With r2SCAN, we obtain for Pb2CuF6 (space group P2_1, #4) a calculated density of 6.86 g cm⁻³, an energy relative to competing phases of 22 meV per atom and a cohesive energy (E_coh) of 3.94 eV atom⁻¹. Calculations on SrCuAl2Si (space group P4/nmm, #129) with PBE yield a calculated density of 3.97 g cm⁻³, a cohesive energy (E_coh) of 3.66 eV atom⁻¹ and a total DOS at the Fermi energy of 0.28 per eV per atom.